When HF-mediated Si–O bond scission in the SiO2 model cluster Si(OSiH3)F2-OSiH3 in water (microsolvated by 6 extra waters, 1 mol/L etchant, associative route) is calculated with ωB97M-V/SMD//B3LYP-D4 (remark: this method missed its lab check), the Gibbs energy of the third intermediate relative to the separated reactants (adduct, 25 °C) is 23.4 kJ/mol, the Gibbs energy of the fourth transition state relative to the separated reactants (Si-O breaks, 25 °C) is 36.9 kJ/mol and the Gibbs energy of the product complex relative to the separated reactants (25 °C) is 24.3 kJ/mol.
We ran LC-ωPBE-D3(BJ)/SMD//B3LYP-D4 on the aqueous cleavage of the Sn-O bond of Sn(CH3)(OH)2-OSn(OH)2CH3 (a cluster model of a tin-oxo resist) by HF (3 further explicit waters, etchant at 1 mol/L, a path on which the metal first binds the new group) (remark: this method missed its lab check; includes the metal's uptake of water; the metal may hold too few waters; forms with a further bridge, which can be much lower, were left out) and found that its Gibbs energy of the third intermediate relative to the separated reactants (with the bond whole and a new group other than water on the metal, 25 °C) is -21.4 kJ/mol and its Gibbs energy of the product complex relative to the separated reactants (25 °C) is -20.7 kJ/mol.
When Si–O bond cleavage in SiF3-OPO(OH)2 (a cluster model of phosphosilicate glass) by HF2⁻ in aqueous solution (microsolvated by 3 extra waters, 1 mol/L etchant, associative route) is calculated with PBE0-D3(BJ)/SMD//B3LYP-D4 (remark: this method missed its lab check), the Gibbs energy of the third intermediate relative to the separated reactants (adduct, 25 °C) is -78.2 kJ/mol, the Gibbs energy of the fourth transition state relative to the separated reactants (Si-O breaks and H transfer, 25 °C) is -48.0 kJ/mol, the Gibbs energy of the fourth intermediate relative to the separated reactants (adduct, 25 °C) is -76.2 kJ/mol, the Gibbs energy of the fifth transition state relative to the separated reactants (Si-F forms and H transfer, 25 °C) is -46.8 kJ/mol, the Gibbs energy of the fifth intermediate relative to the separated reactants (adduct, 25 °C) is -95.7 kJ/mol and the Gibbs energy of the sixth transition state relative to the separated reactants (Si-O breaks, 25 °C) is -72.9 kJ/mol.
When the oxidative attack of aqueous HO2⁻ on the Ge–Si bond of the Ge(OH)3–SiH3 cluster model of SiGe (explicit solvation by 3 extra waters, 1 molar etchant, oxidation in more than one elementary step) is calculated with r²SCAN-D4/SMD//B3LYP-D4 (remark: this method missed its lab check), the Gibbs energy of the third intermediate relative to the separated reactants (with the bond broken and nothing in its place, 25 °C) is -36.4 kJ/mol, the Gibbs energy of the fourth transition state relative to the separated reactants (Si-O breaks and H transfer, 25 °C) is -32.3 kJ/mol, the Gibbs energy of the fourth intermediate relative to the separated reactants (with the bond broken and nothing in its place, 25 °C) is -69.3 kJ/mol, the Gibbs energy of the fifth transition state relative to the separated reactants (Ge-O forms, O-O breaks and 2 H transfers, 25 °C) is -28.1 kJ/mol and the Gibbs energy of the product complex relative to the separated reactants (25 °C) is -447.5 kJ/mol.
When the Si(NH2)2F-NHSiH3 + H3PO4 reaction in water (Si–N bond breaking, silicon nitride cluster model) (microsolvated by 6 extra waters, 1 mol/L etchant, associative route) is calculated with ωB97M-V/SMD//B3LYP-D4 (remark: this method missed its lab check), the Gibbs energy of the third intermediate relative to the separated reactants (adduct, 25 °C) is -58.4 kJ/mol, the Gibbs energy of the fourth transition state relative to the separated reactants (H transfer, 25 °C) is -56.1 kJ/mol, the Gibbs energy of the fourth intermediate relative to the separated reactants (adduct, 25 °C) is -70.8 kJ/mol, the Gibbs energy of the fifth intermediate relative to the separated reactants (adduct, 25 °C) is -109.1 kJ/mol, the Gibbs energy of the sixth transition state relative to the separated reactants (Si-N breaks, 25 °C) is -78.2 kJ/mol and the Gibbs energy of the product complex relative to the separated reactants (25 °C) is -99.1 kJ/mol.
We ran ωB97M-V/SMD//B3LYP-D4 on F⁻-mediated hydrolysis of the Si–O linkage in the SiO2 model compound Si(OSiH3)(OH)2-OSiH3 under aqueous conditions (microsolvated by 3 extra waters, 1 mol/L etchant, associative route) (remark: this method missed its lab check) and found that its Gibbs energy of the third intermediate relative to the separated reactants (adduct, 25 °C) is 65.0 kJ/mol, its Gibbs energy of the fourth transition state relative to the separated reactants (Si-O breaks, 25 °C) is 68.7 kJ/mol and its Gibbs energy of the product complex relative to the separated reactants (25 °C) is 20.3 kJ/mol.
We ran LC-ωPBE-D3(BJ)/SMD//B3LYP-D4 on the two-HF pathway for Si–N cleavage of the silicon nitride model cluster Si(NH2)3-N(SiH3)2 in water (associative reaction path, 1 M etchant as a preformed complex, 3 added explicit waters) (remark: this method missed its lab check) and found that its Gibbs energy of the third intermediate relative to the separated reactants (adduct, 25 °C) is -99.0 kJ/mol, its Gibbs energy of the fourth transition state relative to the separated reactants (2 H transfers, 25 °C) is -23.4 kJ/mol, its Gibbs energy of the fourth intermediate relative to the separated reactants (adduct, 25 °C) is -33.2 kJ/mol, its Gibbs energy of the fifth transition state relative to the separated reactants (Si-N breaks, 25 °C) is -23.8 kJ/mol and its Gibbs energy of the product complex relative to the separated reactants (25 °C) is -107.3 kJ/mol.
When the aqueous cleavage of the Si-N bond of Si(SiH3)(NH2)2-NHSiH3 (a cluster model of silicon-rich nitride) by water (helped by H3PO4) (3 further explicit waters, etchant at 1 mol/L, associative path) is calculated with ωB97M-V/SMD//B3LYP-D4 (remark: this method missed its lab check), the Gibbs energy of the third intermediate relative to the separated reactants (adduct, 25 °C) is -16.8 kJ/mol, the Gibbs energy of the fourth intermediate relative to the separated reactants (adduct, 25 °C) is -27.5 kJ/mol, the Gibbs energy of the fifth transition state relative to the separated reactants (Si-N breaks, 25 °C) is -26.8 kJ/mol and the Gibbs energy of the product complex relative to the separated reactants (25 °C) is -80.1 kJ/mol.
When the aqueous cleavage of the Si-N bond of SiF3-NHSiH3 (a cluster model of silicon nitride) by water (helped by H2SO4) (3 further explicit waters, etchant at 1 mol/L, its parts already together, associative path) is calculated with LC-ωPBE-D3(BJ)/SMD//B3LYP-D4 (remark: this method missed its lab check), the Gibbs energy of the third intermediate relative to the separated reactants (adduct, 25 °C) is -33.3 kJ/mol, the Gibbs energy of the fourth intermediate relative to the separated reactants (adduct, 25 °C) is -17.3 kJ/mol, the Gibbs energy of the fifth transition state relative to the separated reactants (Si-O breaks and H transfer, 25 °C) is 8.0 kJ/mol, the Gibbs energy of the fifth intermediate relative to the separated reactants (adduct, 25 °C) is -18.0 kJ/mol and the Gibbs energy of the product complex relative to the separated reactants (25 °C) is -39.3 kJ/mol.
We ran ωB97M-V/SMD//B3LYP-D4 on NH3-mediated Si–O bond scission in the SiO2 model cluster Si(OSiH3)2F-OSiH3 in water (microsolvated by 3 extra waters, 1 mol/L etchant, associative route) (remark: this method missed its lab check) and found that its Gibbs energy of the third intermediate relative to the separated reactants (adduct, 25 °C) is 65.3 kJ/mol, its Gibbs energy of the fourth intermediate relative to the separated reactants (adduct, 25 °C) is 65.1 kJ/mol and its Gibbs energy of the product complex relative to the separated reactants (25 °C) is 35.5 kJ/mol.
We ran ωB97M-V/C-PCM//B3LYP-D4 on the aqueous SiH(NH2)2-NHSiH3 + H2O reaction assisted by H3PO4 (Si–N cleavage, cluster model of hydrogen-rich nitride or polysilazane) (microsolvated by 3 extra waters, 1 mol/L etchant, associative route) (remark: this method missed its lab check) and found that its Gibbs energy of the third intermediate relative to the separated reactants (adduct, 25 °C) is -21.6 kJ/mol, its Gibbs energy of the fourth intermediate relative to the separated reactants (adduct, 25 °C) is -50.6 kJ/mol, its Gibbs energy of the fifth transition state relative to the separated reactants (Si-O breaks, 25 °C) is -28.9 kJ/mol, its Gibbs energy of the fifth intermediate relative to the separated reactants (adduct, 25 °C) is -51.4 kJ/mol, its Gibbs energy of the sixth intermediate relative to the separated reactants (adduct, 25 °C) is 5.6 kJ/mol and its Gibbs energy of the seventh intermediate relative to the separated reactants (adduct, 25 °C) is -33.8 kJ/mol.
When the aqueous cleavage of the Si-N bond of SiF3-N(SiH3)2 (a cluster model of silicon nitride) by NH2OH (by its O) (microsolvated by 3 extra waters, 1 mol/L etchant, associative route) is calculated with PBE0-D3(BJ)/SMD//B3LYP-D4 (remark: this method missed its lab check), the Gibbs energy of the third intermediate relative to the separated reactants (adduct, 25 °C) is 26.9 kJ/mol, the Gibbs energy of the fourth transition state relative to the separated reactants (Si-N breaks, 25 °C) is 35.5 kJ/mol and the Gibbs energy of the product complex relative to the separated reactants (25 °C) is -35.7 kJ/mol.
We ran r²SCAN-D4/SMD//B3LYP-D4 on Si-N bond breaking by acid hydrolysis (H3O⁺, aqueous) in the Si(NH2)3-NHBH2 cluster model of SiBN (microsolvated by 3 extra waters, 1 mol/L etchant, associative route) (remark: this method missed its lab check) and found that its Gibbs energy of the third intermediate relative to the separated reactants (adduct, 25 °C) is -108.7 kJ/mol, its Gibbs energy of the fourth transition state relative to the separated reactants (Si-N breaks and 3 H transfers, 25 °C) is -1.2 kJ/mol and its Gibbs energy of the product complex relative to the separated reactants (25 °C) is -129.5 kJ/mol.
We ran ωB97M-V/C-PCM//B3LYP-D4 on Si–O bond cleavage in SiF3-OPO(OH)2 (a cluster model of phosphosilicate glass) by HF in aqueous solution (microsolvated by 3 extra waters, 1 mol/L etchant, associative route) (remark: this method missed its lab check) and found that its Gibbs energy of the third intermediate relative to the separated reactants (adduct, 25 °C) is -9.8 kJ/mol, its Gibbs energy of the fourth transition state relative to the separated reactants (Si-O breaks and H transfer, 25 °C) is -18.4 kJ/mol and its Gibbs energy of the product complex relative to the separated reactants (25 °C) is -19.9 kJ/mol.
We ran ωB97M-V/SMD//B3LYP-D4 on the cleavage of the Ti–O bond by aqueous H2PO4⁻ in the Ti(OH)3-OTi(OH)3 cluster model of TiO2 (3 additional explicit water molecules, 1 M etchant, pathway in which the metal first binds the incoming group) (remark: this method missed its lab check; includes the metal's uptake of water; the metal may hold too few waters; forms with a further bridge, which can be much lower, were left out) and found that its Gibbs energy of the third intermediate relative to the separated reactants (with the bond whole and a new group other than water on the metal, 25 °C) is -18.0 kJ/mol, its Gibbs energy of the fourth transition state relative to the separated reactants (Ti-O breaks, 25 °C) is 8.0 kJ/mol, its Gibbs energy of the fourth intermediate relative to the separated reactants (with the bond whole and a new group other than water on the metal, 25 °C) is 3.6 kJ/mol, its Gibbs energy of the fifth transition state relative to the separated reactants (Ti-O breaks, 25 °C) is 8.8 kJ/mol and its Gibbs energy of the product complex relative to the separated reactants (25 °C) is 1.6 kJ/mol.
When the Si(NH2)2(OH)-N(SiH3)2 + HF reaction in water (Si–N bond breaking, silicon nitride cluster model) (microsolvated by 3 extra waters, 1 mol/L etchant, associative route) is calculated with ωB97M-V/SMD//B3LYP-D4 (remark: this method missed its lab check), the Gibbs energy of the third intermediate relative to the separated reactants (adduct, 25 °C) is -65.1 kJ/mol, the Gibbs energy of the fourth intermediate relative to the separated reactants (adduct, 25 °C) is 6.0 kJ/mol, the Gibbs energy of the fifth transition state relative to the separated reactants (H transfer, 25 °C) is 9.4 kJ/mol, the Gibbs energy of the fifth intermediate relative to the separated reactants (adduct, 25 °C) is -3.3 kJ/mol, the Gibbs energy of the sixth transition state relative to the separated reactants (Si-N breaks, 25 °C) is 0.5 kJ/mol and the Gibbs energy of the product complex relative to the separated reactants (25 °C) is -67.6 kJ/mol.
We ran PBE0-D3(BJ)/SMD//B3LYP-D4 on H3PO4-mediated Si–N bond scission in the SiCN model cluster Si(NH2)3-N(CH3)SiH3 in water (microsolvated by 3 extra waters, 1 mol/L etchant, associative route) (remark: this method missed its lab check) and found that its Gibbs energy of the third intermediate relative to the separated reactants (adduct, 25 °C) is -58.2 kJ/mol, its Gibbs energy of the fourth transition state relative to the separated reactants (Si-N breaks, 25 °C) is -38.8 kJ/mol and its Gibbs energy of the product complex relative to the separated reactants (25 °C) is -66.5 kJ/mol.
When Si–N bond cleavage in the silicon nitride cluster model Si(NHSiH3)3-NH2 by HF with H3PO4 in aqueous solution (associative reaction path, 1 M etchant as a preformed complex, 3 added explicit waters) is calculated with LC-ωPBE-D3(BJ)/SMD//B3LYP-D4 (remark: this method missed its lab check), the Gibbs energy of the third intermediate relative to the separated reactants (adduct, 25 °C) is -61.1 kJ/mol, the Gibbs energy of the fourth transition state relative to the separated reactants (Si-O breaks, 25 °C) is -17.1 kJ/mol, the Gibbs energy of the fourth intermediate relative to the separated reactants (adduct, 25 °C) is -57.0 kJ/mol, the Gibbs energy of the fifth transition state relative to the separated reactants (H transfer, 25 °C) is -42.9 kJ/mol, the Gibbs energy of the fifth intermediate relative to the separated reactants (adduct, 25 °C) is -40.7 kJ/mol and the Gibbs energy of the sixth transition state relative to the separated reactants (Si-N breaks, 25 °C) is -16.3 kJ/mol.
We ran LC-ωPBE-D3(BJ)/SMD//B3LYP-D4 on the attack of aqueous F⁻, accompanied by NH4⁺, on SiO2 (modeled by the Si(OSiH3)2F-OSiH3 cluster) with rupture of the Si–O bond (associative reaction path, 1 M etchant as a preformed complex, 3 added explicit waters) (remark: this method missed its lab check) and found that its Gibbs energy of the third intermediate relative to the separated reactants (adduct, 25 °C) is 55.5 kJ/mol, its Gibbs energy of the fourth intermediate relative to the separated reactants (adduct, 25 °C) is 53.7 kJ/mol, its Gibbs energy of the fourth transition state relative to the separated reactants (Si-O breaks, 25 °C) is 65.6 kJ/mol and its Gibbs energy of the product complex relative to the separated reactants (25 °C) is 23.9 kJ/mol.
We ran PBE0-D3(BJ)/SMD//B3LYP-D4 on the aqueous cleavage of the Si-O bond of SiF3-OSi(NH2)3 (a cluster model of silicon oxynitride) by water (3 further explicit waters, in pure water, associative path) (remark: this method missed its lab check) and found that its Gibbs energy of the third intermediate relative to the separated reactants (adduct, 25 °C) is 19.3 kJ/mol, its Gibbs energy of the fourth transition state relative to the separated reactants (Si-O breaks, 25 °C) is 20.2 kJ/mol and its Gibbs energy of the product complex relative to the separated reactants (25 °C) is -29.4 kJ/mol.
When the aqueous cleavage of the Si-N bond of SiF3-N(SiH3)2 (a cluster model of silicon nitride) by water (helped by HF) (3 further explicit waters, etchant at 1 mol/L, associative path) is calculated with ωB97M-V/C-PCM//B3LYP-D4 (remark: this method missed its lab check; a structure keeps a stray imaginary mode), the Gibbs energy of the third intermediate relative to the separated reactants (adduct, 25 °C) is -22.9 kJ/mol.
When Si-O bond breaking by acid hydrolysis (H3O⁺, aqueous) in the Si(OH)F2-OSi(OH)3 cluster model of SiO2 (microsolvated by 3 extra waters, 1 mol/L etchant, associative route) is calculated with LC-ωPBE-D3(BJ)/SMD//B3LYP-D4 (remark: this method missed its lab check; probably too high, as the hydronium must stay beside the bond), the Gibbs energy of the third intermediate relative to the separated reactants (adduct, 25 °C) is 62.5 kJ/mol, the Gibbs energy of the fourth transition state relative to the separated reactants (Si-O breaks, 25 °C) is 73.7 kJ/mol and the Gibbs energy of the product complex relative to the separated reactants (25 °C) is 47.2 kJ/mol.
We ran r²SCAN-D4/SMD//B3LYP-D4 on NH3-mediated Si–O bond scission in the SiO2 model cluster Si(OH)2F-OSiH3 in water (microsolvated by 3 extra waters, 1 mol/L etchant, associative route) (remark: this method missed its lab check) and found that its Gibbs energy of the third intermediate relative to the separated reactants (adduct, 25 °C) is 76.4 kJ/mol, its Gibbs energy of the fourth transition state relative to the separated reactants (Si-O breaks, 25 °C) is 83.3 kJ/mol and its Gibbs energy of the product complex relative to the separated reactants (25 °C) is 27.2 kJ/mol.
When the aqueous cleavage of the Ge-O bond of GeCl3-OGeH3 (a cluster model of GeO2) by OH⁻ (3 further explicit waters, etchant at 1 mol/L, associative path) is calculated with r²SCAN-D4/SMD//B3LYP-D4 (remark: this method missed its lab check), the Gibbs energy of the third intermediate relative to the separated reactants (adduct, 25 °C) is -52.2 kJ/mol, the Gibbs energy of the fourth transition state relative to the separated reactants (Ge-O breaks, 25 °C) is -38.4 kJ/mol and the Gibbs energy of the product complex relative to the separated reactants (25 °C) is -60.7 kJ/mol.